Simulation summary

Calculations on the (102) surface of AgCuZnSnTe4 (I-4) with r²SCAN+rVV10 yield a specific surface energy of 0.47 J/m2.
Calculations on Tl$_{2}$SeCl$_{4}$ (P4/mmm) with HSEsol yield a heat of formation of -0.71 eV per atom.